Compound  Symmetry  Case  Method  Result
Be₂STe  #122  (001) in-plane biaxial strain of +1.2%  DFT (r2SCAN)  average volume per atom 18 A^3/atom
W₂NbAl  #131  -  DFT (PBEsol)  minimum optical phonon frequency ω_min at the Γ point (imaginary modes negative) 119.7 cm⁻¹; basal-plane ρe-ph at room temperature 62.00 μΩ-cm; 300 K lattice-scattering resistivity along c 40.10 μΩ-cm; λ 0.377; electronic MFP λe (T = 300 K) 5.551 nm